First-principles data

Compound & Symmetry & Case & Functional & Remark & Result & lab value \\
\hline
hexagonal Au$_{2}$Sb(11$\bar{2}$0) slab & P6$_{3}$/mmc & d$_{slab}$ = 4.2 Å & r2SCAN+SOC & doubtful: it includes the strain energy of another functional's geometry & surface energy 0.45 J m⁻² & - \\
Al2Mo3W2 & R-3m & - & rMS-RPBEl & - & near-Fermi-level density of states (DOS, window half-width ≈ 0.4 eV) 0.787 states/eV per atom & - \\
Sn2Mo2S5Se3 & Cm & - & r2SCAN+D3(BJ)-ATM & - & V/N 22.3 Å³ per atom & - \\
tetragonal NbTaTi$_{2}$C$_{4}$(110) slab & P4mm & d$_{slab}$ = 4.4 Å & HSE06 & - & work function 3.41 eV & - \\
monoclinic Ga$_{2}$Ni$_{5}$Pt$_{2}$(100) slab & C2/m & d$_{slab}$ = 10.5 Å & HSE12s & - & near-Fermi-level density of states (DOS, window half-width ≈ 0.2 eV) 0.513 states/eV per atom & - \\
rhombohedral Ga$_{3}$Co$_{4}$Mg(11$\bar{2}$0) slab & R$\bar{3}$m & d$_{slab}$ = 8.1 Å & PBEsol & - & mean nearest-neighbour distance 2.415 Å; film thickness (nucleus to nucleus) 6.936 Å; shortest interatomic distance d$_{min}$ 2.367 Å & - \\
tetragonal RuYSi(100) slab & P4/nmm & d$_{slab}$ = 14.6 Å & r2SCAN & - & surface energy 1.80 J m⁻² & - \\
rhombohedral BiCu$_{4}$P$_{10}$ & R3m & neutral interstitial O (O$_{i}$), cell size N$_{atoms}$ = 30 & PBEsol & - & near-Fermi-level density of states (DOS, window half-width ≈ 0.4 eV) 0.065 states/eV per atom & - \\
rhombohedral Cu$_{7}$Ag$_{3}$ & R$\bar{3}$m & - & PET-OMAD-S (machine-learned potential) & - & C$_{44}$ 37.41 GPa; VRH Poisson's ratio 0.354 & - \\
tetragonal GaInHf$_{4}$ & P4/mcc & neutral In monovacancy (V$_{In}$), 24-atom supercell, elemental reference states & HSE06 & doubtful: it includes the strain energy of another functional's geometry & defect formation energy 1.27 eV & - \\
trigonal HgCdMg$_{2}$Te$_{4}$ & P3m1 & Hg-site Bi (Bi$_{Hg}$), 1/4 substitution & DD-PBE0 & doubtful: the k-mesh, or the interpolation on it, may be too coarse & calculated largest eigenvalue gap in the neighborhood of the Fermi level 0.888 eV; total magnetic moment per cell 0.000 μ_B; max. atomic spin moment m$_{s}$ 0.000 μ_B & - \\
orthorhombic ZrRb$_{2}$Br$_{3}$Cl$_{3}$ & Fmm2 & - & PBEsol & - & E$_{f}$ -1.90 eV per atom & - \\
IrCuAl2 & Fm-3m & Pb substituting for Al, 1 in 16 & SG4 & - & near-Fermi-level density of states (DOS, window half-width ≈ 0.4 eV) 0.380 states/eV per atom & - \\
rhombohedral SnPd$_{4}$Sc$_{2}$Mg & R$\bar{3}$m & - & r2SCAN & - & a 4.583 Å; c lattice constant 22.62 Å; ρ$_{calc}$ 7.975 g/cm^3; mean nearest-neighbour distance 2.782 Å; shortest interatomic distance d$_{min}$ 2.769 Å & - \\
tetragonal AlGa$_{3}$Pt$_{4}$La$_{2}$ & P$\bar{4}$m2 & - & r2SCAN+rVV10 & - & near-Fermi-level density of states (DOS, window half-width ≈ 0.4 eV) 0.625 states/eV per atom & - \\
Mg3YPd4 & P4/mmm & Sc substituting for Y, 1 in 4 & MS-B86bl & - & near-Fermi-level density of states (DOS, window half-width ≈ 0.4 eV) 0.399 states/eV per atom & - \\
monoclinic Ru$_{3}$Nb$_{2}$Ta$_{10}$ & Cm & - & r2SCAN & - & calculated E$_{gap}$ 0.00 eV & - \\
trigonal Mo$_{3}$WSSe$_{7}$ & P3m1 & neutral Se monovacancy (V$_{Se}$) (site 2 of 7), 36-atom supercell, elemental reference states & rVV10 & - & defect formation energy 2.78 eV & - \\
trigonal SnNa$_{2}$F$_{6}$ & P$\bar{3}$1m & neutral antisite Sn on the Na sublattice (Sn$_{Na}$), 27-atom supercell, elemental reference states & SevenNet-0 (machine-learned potential) & - & defect formation energy 2.93 eV & - \\
α-Rb$_{2}$Te(010) slab & - & d$_{slab}$ = 11.0 Å & PBEsol & - & E$_{vac}$ − E$_{CBM}$ 1.67 eV & Rb2Te (phase not stated): electron affinity = 0.5 eV \\
orthorhombic Ti$_{3}$B$_{4}$(100) slab & Immm & d$_{slab}$ = 6.0 Å & MS-PBEl & doubtful: it includes the strain energy of another functional's geometry & surface energy 3.55 J m⁻² & - \\
tetragonal Ta$_{2}$Si & I4/mcm & Ta-site Ga (Ga$_{Ta}$), 1/16 substitution & HSE06 & - & near-Fermi-level density of states (DOS, window half-width ≈ 0.4 eV) 0.406 states/eV per atom & - \\
tetragonal Ga$_{2}$Y$_{2}$Mg & P4/mbm & - & vdW-DF3-opt2 & doubtful: it includes the strain energy of another functional's geometry & E$_{f}$ -0.59 eV per atom & - \\
tetragonal AlPdZr$_{2}$(110) slab & P4/mmm & d$_{slab}$ = 4.2 Å & r2SCAN+D3(BJ) & - & surface energy 1.90 J m⁻² & - \\
Pt5Ni & - & (010) film, about 12 Å thick & optB86b-vdW & - & calculated E$_{gap}$ 0.00 eV & - \\
tetragonal Ag$_{2}$CaSi$_{2}$ & I4/mmm & - & HSE06 & - & near-Fermi-level density of states (DOS, window half-width ≈ 0.4 eV) 0.246 states/eV per atom & - \\
orthorhombic Co$_{5}$Ru$_{3}$ & Pmm2 & - & r2SCAN & - & net magnetization 1.10 μB per atom & - \\
InSe$_{2}$ & - & neutral Se monovacancy (V$_{Se}$) (next to 3 In) in a sheet, cell size N$_{atoms}$ = 24 & MS0 & - & total magnetic moment per cell 2 μ_B; max. atomic spin moment m$_{s}$ 0.257 μ_B & - \\
rhombohedral RhCuF$_{6}$ & R$\bar{3}$ & Rh-site Al (Al$_{Rh}$), 1/4 substitution & r2SCAN & - & total magnetic moment per cell 8 μ_B; max. atomic spin moment m$_{s}$ 1.000 μ_B & - \\
trigonal WTiCrN$_{3}$ & P3m1 & neutral antisite Cr on the W sublattice (Cr$_{W}$), 24-atom supercell, elemental reference states & PBEsol & - & defect formation energy -0.30 eV & - \\
tetragonal AuY$_{2}$Mg(110) slab & P4/mmm & d$_{slab}$ = 10.4 Å & mBEEF & doubtful: it includes the strain energy of another functional's geometry & surface energy 1.03 J m⁻² & - \\
monoclinic CdPbBr$_{2}$I$_{2}$ & C2/m & neutral Pb monovacancy (V$_{Pb}$), cell size N$_{atoms}$ = 36 & B3PW91 & - & calculated largest eigenvalue gap in the neighborhood of the Fermi level 3.007 eV; total magnetic moment per cell 2 μ_B; max. atomic spin moment m$_{s}$ 0.142 μ_B & - \\